Calculated properties

A B-vacancy complex (B_Ge–Vac_Ge) in Ge-I (net spin moment: 0 μB for charge -1, 1 μB for charge -2) was studied in HISS (remark: the spin is unsure; the pair isn't bound at some charges; this method missed its lab check), where its double acceptor level (-/2-) above Ev equals 0.55 eV and its double acceptor level (-/2-) below Ec equals 0.51 eV. Within r2SCAN+rVV10, a free-standing Hf0.5Zr0.5O2 slab (parent phase: polar orthorhombic Pca21, orientation: (111), cation layers: 5) (polar along c, Hf and Zr alternating plane by plane, strained biaxially to -1.5%, 1 OH⁻ at the positive end and 1 H⁺ at the negative end of the polarization, per 44 Å² cell) (remark: not checked against measurements; the bare film is only metastable) is found to have a total-energy change per pair of compensating surface charges, relative to the bare film, with H2O consumed (negative if favored) of -2.629 eV. Within DFT-r2SCAN, interstitial Ga diffusion in Ti5Si3 (P6_3/mcm, No. 193) is found to have a Ga magnetic moment in the lowest-energy configuration of 0 μ_B, a relaxation volume Ω_rel of the lowest-energy state of 15.5 Å3, a shortest Ga–Ti interatomic distance in the most stable configuration of 2.62 Å and a shortest Ga–Si interatomic distance in the most stable configuration of 3.00 Å. A surface Hf atom (bonded to 3 O and 4 F, and to F of the adsorbate; 2.1 Å below the adsorbate-free surface's top heavy atom) beside intact adsorbed BF3 on fluorinated (-111) face of monoclinic-phase HfO2 carrying 18.3 fluorine atoms per square nanometer (θ = 0.76 nm⁻²) was studied in r2SCAN ΔSCF on r2SCAN+rVV10 geometries (remark: its lab check passed, but had no case like this; the surface is metastable, as it has a lower form; a bond of the surface opens; less sure for a transition metal in a compound), where its ΔBE(Hf 4f7/2) vs. the substrate peak equals 1.11 eV, its ΔBE_initial(Hf 4f7/2) vs. substrate peak equals 0.79 eV and its ΔBE_final(Hf 4f7/2) vs. substrate peak equals 0.32 eV. Within DD-PBE0 on HSE06 geometries, a Nb–Sr defect pair (Nb_Zr–Sr_Zr) in monoclinic ZrO2 (P2_1/c, No. 14) (charge 0, spin 1/2, about C1 symmetry, nucleus: Zr with 7 O at 2.03 to 2.48 Å, 2.04 Å from the atom with the most spin) (remark: this charge is never the stable one; the isotropic part lacks core polarization) is found to have a b(⁹¹Zr) (axial hf coupling, A∥ = a + 2b) of 0.75 MHz. A surface Ti atom (bonded to 8 Si, and to Br and Ti of the adsorbate; level with the adsorbate-free surface's top heavy atom; one of 2 alike) beside intact adsorbed TiBr4 on clean (001) face of TiSi2 in the C54 structure (θ = 0.64 nm⁻²) was studied in r2SCAN on r2SCAN+rVV10 geometries (remark: the thin slab distorts; the surface is metastable, as it has a lower form; partly dissociated, with a bond stretched by over 18%), where its net Bader charge of the titanium atom in the ground state equals 1.31 e and its Q_Bader of Ti (final state, incl. core-hole charge) equals 0.90 e. A Zn–Cr defect pair (Zn_Si–Cr_i) in Si-I (net spin moment: 3 μB for charge +1, 4 μB for charge 0) was studied in DFT-HSE06 (remark: such values missed their lab check), where its luminescence band width at 0 K for capture of an electron by the defect with charge +1 equals 0.09 eV and its photoluminescence linewidth at 0 K for recombination of a valence-band hole with the defect in charge state 0 equals 0.11 eV. Within B3LYP-D4/C-PCM, the aqueous cleavage of the Hf-O bond of Hf(OH)3-OY(OH)2(H2O) (a cluster model of doped or mixed HfO2) by acid hydrolysis with H3O⁺ (hydrolysis in 1 M etchant with 3 extra explicit solvent waters) (remark: this method missed its lab check; the metal has fewer neighbors than in many solids, so may react far more easily than its film; the metal may hold too few waters; ωB97M-V's barriers on metals are below measured ones; forms with a further bridge, which can be much lower, were left out) is found to have a Gibbs free energy increase at 25 °C between the two points that define the ωB97M-V barrier of 35.7 kJ mol⁻¹. An O atom (bonded to 3 In; 2.54 Å from the defect) at interstitial H (charge -1; as H on metal; nearest metals In at 1.9 Å, In at 2.2 Å, In at 2.7 Å, In at 2.8 Å and Ga at 2.9 Å) in amorphous In-Ga-Zn oxide (In:Ga:Zn = 3:2:1) was studied in DFT-r2SCAN (remark: not checked against measurements; a learned potential made the glass; usually not the lowest form at this charge; without the cell's charged background, about 0.2 eV higher per unit of positive charge; with the core hole its sign may differ), where its initial-state O 1s core-level shift (CLS) from the mean O binding energy in the defect-free film equals -0.29 eV and its initial-state O 1s core-level shift (CLS) from the same atom's binding energy in the pristine structure equals -0.33 eV. Within ωB97M-V/C-PCM//B3LYP-D4 with no outer waters, the ligand-exchange equilibrium [Zr(OH)2(H2O)6]²⁺ + C2H5NO2 ⇌ [Zr(C2H4NO2)(OH)(H2O)4]²⁺ + 3 H2O in water (ligand, in any protonation state: acetohydroxamate) (remark: not checked against measurements, and ωB97M-V/SMD's mean absolute error on binding constants is 9.3 log units) is found to have a log Keq at 25 °C of 12.3. decomposition of adsorbed CCN to adsorbed CN and adsorbed atomic carbon on Al/Co-terminated CoAl(110) was studied in r2SCAN+rVV10//rev-vdW-DF2 (remark: not checked against measurements; the slab's lower magnetic state isn't used), where its energy change of the surface reaction, each species adsorbed on its own equals -1.06 eV. gaseous TeO2Br (name: bromodioxotellurium) was studied in binary-encounter-Bethe (BEB) theory on G0W0 levels//ωB97X-D3(BJ) (remark: not checked against measurements), where its energy of the electron-impact ionisation cross-section maximum equals 76 eV. Within r2SCAN+rVV10 on rescaled rev-vdW-DF2 geometries, Mg_Si in tetragonal MoSi2(110) (Mo/Si termination, site depth 4.5 Å) (remark: the same calculation in rev-vdW-DF2 missed its lab check on pure metals) is found to have a Mg_Si defect formation energy with chemical potentials from solid Mg and solid Si of 1.55 eV. the first reaction intermediate as H3O⁺ in aqueous solution hydrolyses the Si-N bond of SiF3-N(SiH3)2 (a Si₃N₄ cluster model) (4 further explicit waters, etchant at 1 mol/L, associative path; at this point: adduct) was studied in B3LYP-D4/C-PCM, where its Si–N(leaving group) distance equals 1.732 Å, its interatomic distance between Si and O in the new bond equals 1.750 Å and its angle θ between the newly formed bond and the bond to the leaving group (LG) equals 124 °. Within transition-state theory with Eckart tunneling on PBE0-D3(BJ)//ωB97X-D3(BJ), the gas-phase silylation ScCp2Cl + Si2H6 → Sc(SiH3)Cp2 + SiH3Cl (remark: not checked against measurements) is found to have a log10 k at 100 °C (high-pressure limit, k in cm³ molecule⁻¹ s⁻¹) of -29.4, a log10 k at 200 °C (high-pressure limit, k in cm³ molecule⁻¹ s⁻¹) of -26.6, a log10 k at 300 °C (high-pressure limit, k in cm³ molecule⁻¹ s⁻¹) of -24.8 and a log10 k at 400 °C (high-pressure limit, k in cm³ molecule⁻¹ s⁻¹) of -23.4. the N dopant at the O site of amorphous In-Ga-O with cation ratio In:Ga = 1:5 (mean of 6 sites, 3 Ga neighbours of the replaced O) was studied in DFT-HSE06 (remark: a learned potential made the glass; not checked against measurements, and a related check on crystals missed; the sites that gave a value needn't be typical), where its reaction energy for filling the oxygen vacancy with ½N2 (charge state +2 → -1, Fermi level at the CBM, negative if favorable) equals -1.15 eV. ring-opening reaction of cyclo[C(CHC)CH(O)CHCCH]* to adsorbed CHCCHCH(O)CCHC over Rh(100) was studied in harmonic transition-state theory on r2SCAN+rVV10//rev-vdW-DF2 (remark: the same calculation in rev-vdW-DF2 missed its lab check on barriers), where its log₁₀ of the forward rate constant kf (s⁻¹) at 200 °C equals 4.3, its log₁₀ of the forward rate constant kf (s⁻¹) at 300 °C equals 5.9, its log₁₀ of the forward rate constant kf (s⁻¹) at 400 °C equals 7.0 and its log10 of the reverse rate constant in s⁻¹ at 300 °C equals 1.5. polar orthorhombic (Pca21) Hf0.5Zr0.5O2 with Mg on 3.12% of the cation sites and compensating vacancies on 1.56% of the O sites ((001) film at +3% biaxial strain, one quasi-random Zr16Hf15MgO63 cell, uniform polarization reversal with the polar and spacer layers swapping roles) was studied in DFT (LDA) (remark: not checked against measurements), where its E_reversed − E_initial (dopants fixed in place) equals 10.2 meV per formula unit and its spontaneous polarization Ps (half the switched charge along c) equals 43.0 μC cm⁻². Within DFT-PBEsol, the band of the bend of OH bonded to Si (mixed with the Si-O stretch of OH bonded to Si; motion of the slab's own bonds; the higher in wavenumber of 2 such; 2 modes per cell) at the reacting site after the step O-SiMe3* + MoO2Cl2 → O-MoO2Cl* + SiMe3Cl (earlier: SiMe3(NMe2) binds at O-H and loses NMe2 as HNMe2) on Q³ α-cristobalite SiO2(101) surface (4.9 SiOH nm⁻²) (A_cell = 1.6 nm²) (remark: such values missed their lab check in r2SCAN+rVV10; the product may have lower forms) is found to have an intensity-weighted mean harmonic frequency of 967 1/cm. A Zn atom (neighbours O at 1.94, 1.99, 2.02 and 2.08 Å; nearest metal Ga at 3.08 Å; 3.8 Å from the defect) at an O vacancy (charge +2; the missing O was bonded to 1 In, 2 Ga and 1 Zn; nearest metals In at 2.0 Å, Ga at 2.0 Å, Zn at 2.2 Å, Ga at 2.4 Å and Ga at 3.4 Å) in amorphous phase of In-Ga-Zn-O with 2:3:1 cation stoichiometry was studied in r2SCAN ΔSCF (remark: not checked against measurements; a learned potential made the glass; includes a lasting rearrangement of the glass; without the cell's charged background, about 0.2 eV higher per unit of positive charge), where its Zn 2p core-level shift (CLS) from the mean Zn binding energy in the pristine film equals 0.15 eV. Within PBEsol ΔSCF on r2SCAN geometries, a Be–Zr defect pair (Be_Al–Zr_Al) in wurtzite AlN (P6_3mc, No. 186) (charge 0, atom: Zr with 5 N at 2.01 to 2.75 Å, part of the defect) (remark: such values missed their lab check, which had only other elements) is found to have a Zr 3d core-level binding energy shift relative to substitutional Zr on the Al site in charge state +1 of -0.60 eV. An As–C defect pair (As_C–C_i) in diamond (C) (lowest formation energy configuration for each q) was studied in DFT-HSE06 (remark: the spin is unsure), where its donor level (+/0) above Ev equals 1.32 eV, its pressure coefficient of ε(+1/0) − EV equals -2 meV/GPa and its ∂(E_CBM − ε(+1/0))/∂P equals 8 meV/GPa. Within LAK on r2SCAN geometries, an O atom (neighbours In at 2.05 Å (which has 3 O), In at 2.06 Å (5 O), In at 2.09 Å (4 O); 4.13 Å from the defect) at an O vacancy (charge +1; the missing O was bonded to 2 In and 1 Zn; nearest metals In at 2.1 Å, Zn at 2.4 Å, Zn at 2.8 Å, Zn at 3.7 Å and Ga at 4.0 Å) in underdense amorphous InGaZnO4 of density 4.75 g/cm³ (remark: not checked against measurements; a learned potential made the glass; this form is never the stable one in HSE06) is found to have an A_iso(¹⁷O) of -53.1 MHz, a smallest-magnitude principal value of the ¹⁷O hyperfine tensor of -41.7 MHz, a ¹⁷O hyperfine tensor eigenvalue of second-largest magnitude of -42.0 MHz and a largest-magnitude principal value of the ¹⁷O hyperfine tensor of -75.7 MHz. A Co-on-Al substitution (Co_Al) in alpha-Al2O3 (charge -1, spin 3/2, about C3 symmetry, nucleus: Al with 6 O at 1.83 to 2.02 Å, 2.78 Å from the atom with the most spin, mean of 3 alike) was studied in DFT-HSE06 (remark: the isotropic part lacks core polarization), where its smallest-magnitude principal value of the ²⁷Al hyperfine tensor equals -1.06 MHz, its intermediate-magnitude principal component of A(²⁷Al) equals -1.13 MHz and its ²⁷Al principal hyperfine constant Aii (largest in magnitude) equals 1.51 MHz. Within HSE06 on r2SCAN geometries, an In atom (bonded to 6 O; 3.84 Å from the defect) at an O vacancy with one H 3.8 Å away (charge -1; as H on metal; the missing O was bonded to 1 Ga and 2 Zn; the metals nearest to the vacant site are In at 1.6 Å, In at 1.8 Å, Zn at 1.9 Å, Zn at 3.5 Å and In at 3.6 Å) in amorphous phase of In-Ga-Zn-O with 5:1:3 cation stoichiometry (remark: such values missed their lab check, which had only other elements; a learned potential made the glass; it may ionize in a larger cell; metals trap two of the electrons, and in HSE06 such forms are almost never as stable as charge +1) is found to have a ¹¹⁵In quadrupolar coupling constant C_Q of -215 MHz. The 14 non-hydroxyl O atoms (those within 4 Å of the defect) at interstitial H (charge -1; as a hydroxyl; nearest metals Ga at 2.4 Å, Ga at 2.5 Å, Ga at 2.6 Å, Ga at 2.6 Å and Ga at 2.9 Å) in amorphous Ga2O3 was studied in DFT-r2SCAN (remark: not checked against measurements; a learned potential made the glass; metals trap two of the electrons; includes a lasting rearrangement of the glass; without the cell's charged background, about 0.2 eV higher per unit of positive charge), where its mean initial-state chemical shift in O 1s binding energy with respect to the same sites in the defect-free host equals -0.13 eV. An O atom (in OH; bonded to H, and to Ga of the surface) of reacted H2O (split into OH (on Ga) and H (on N)) on clean GaN(10-10) (θ = 1.01 nm⁻²) was studied in r2SCAN+rVV10 (remark: other products may be lower), where its bond distance R(O–H) equals 0.96 Å, its O–Ga bond length to the surface equals 1.80 Å and its z − z(top heavy atom of the adsorbate-free surface) equals 1.8 Å. Within DFT-r2SCAN, TiN (Fm-3m, No. 225) (sheared along [11-2] on (111), cell otherwise free to relax) (remark: past the first instability in r2SCAN) is found to have a Ti-N bond length (most elongated bond of this type) under a shear strain of 17.5% of 2.222 Å, a Ti-N bond length (most elongated bond of this type) under a shear strain of 21% of 2.248 Å, a Ti-N bond length (most elongated bond of this type) under a shear strain of 24.5% of 2.277 Å, a Ti-N bond length (most elongated bond of this type) under a shear strain of 28% of 2.307 Å, a Ti-N bond length (most elongated bond of this type) under a shear strain of 31.5% of 2.339 Å and a Ti-N bond length (most elongated bond of this type) under a shear strain of 35% of 2.373 Å. Within DFT-r2SCAN, an O atom (bonded to 1 In, 1 Ga and 2 Zn; 2.95 Å from the defect) at an O vacancy holding one H (charge +1; as H on metal; the missing O was bonded to 1 In, 1 Ga and 2 Zn; nearest metals Ga at 1.8 Å, Zn at 2.0 Å, In at 2.5 Å, Zn at 2.6 Å and Ga at 3.2 Å) in amorphous phase of In-Ga-Zn-O with 1:1:4 cation stoichiometry (remark: not checked against measurements; a learned potential made the glass; without the cell's charged background, about 0.2 eV higher per unit of positive charge; with the core hole its sign may differ) is found to have an initial-state O 1s core-level shift (CLS) from the mean O binding energy in the defect-free film of 0.43 eV and an initial-state O 1s core-level shift (CLS) from the same atom's binding energy in the pristine structure of 0.13 eV. Within rev-vdW-DF2, SiHI2 adsorbed on a silicon-terminated Mo3Si(110) slab precovered with 4.4 chlorine atoms per nm² (lateral cell area: 1.35 nm²) (remark: the layer rearranges into a higher form than its reference, and a lower one may exist) is found to have a net QTAIM charge on the adsorbate of -0.17 e, a work-function difference between the surface with and without the adsorbate of 0.01 eV and a highest adsorbate normal-mode frequency (harmonic approximation) of 2082 1/cm. Within rev-vdW-DF2, the reaction Al(CH3CH(CH2)CH3)3Br* + ZrBr3* → Al(CH3CH(CH2)CH3)2Br* + Zr(CH3CH(CH2)CH3)Br3* on Al-terminated D023-ZrAl3(110) is found to have an Al–C distance in the transition state, breaking bond of 2.30 Å, a carbon-zirconium distance in the activated complex (bond being formed) of 3.80 Å, a modulus of the imaginary harmonic frequency of the transition structure on a rigid slab of 281 1/cm, a transition-state net Bader charge of the adsorbate of -1.52 e and an E_ZPE(TS) − E_ZPE(IS) of 0.00 eV. Within harmonic transition-state theory on rev-vdW-DF2, SiHCl3* → SiCl3* + H* on a RuSi(110) slab (CsCl type, Ru/Si-terminated) with a preadsorbed O coverage of 12.3 nm⁻² (lateral cell area: 0.97 nm²) (remark: this method missed its lab check on clean surfaces' barriers; the layer has a lower arrangement that the search missed; the barrier may be too high, as the path starts above the reactants' lowest state; the surface itself rearranges; counts from the reactant's rearranged layer; the top may be too high, as its layer is in a higher form than the reactant's; the search may have missed a lower arrangement of the layer; may include a further rebuilding of the surface; may be too fast, as any rise to the separated fragments isn't counted) is found to have a common logarithm of the reaction probability per surface collision from the gas phase at 300 °C, layer blocking not included of -14.5.